First-principles data

[PET-OMAD-S (machine-learned potential)] ordered MgCl1.5Br0.5 in P-6m2: enthalpy of formation = -1.6 eV/atom
[DFT-PBE] YbZrSi2 in Amm2 (remark: doubtful): enthalpy of formation = -0.6 eV/atom
[DFT-PBE] Ru2PtAg in P3m1 (remark: doubtful: it includes the strain energy of another functional's geometry): enthalpy of formation = 0.1 eV/atom
[r²SCAN+rVV10] Fe2AsI in P4mm (remark: doubtful: it includes the strain energy of another functional's geometry): enthalpy of formation = 0.0 eV/atom
[DFT-PBEsol] Ti4CS in I-4m2 (remark: doubtful: it includes the strain energy of another functional's geometry): enthalpy of formation = -0.7 eV/atom
[DFT-PBE] MnCoSeTe in P3m1: enthalpy of formation = -0.1 eV/atom
[rVV10] In6Al2Te7S in Amm2 (remark: doubtful: it includes the strain energy of another functional's geometry): enthalpy of formation = -0.4 eV/atom
[DFT-PBEsol] IrNiGeSi in Pmc2_1: enthalpy of formation = -0.5 eV/atom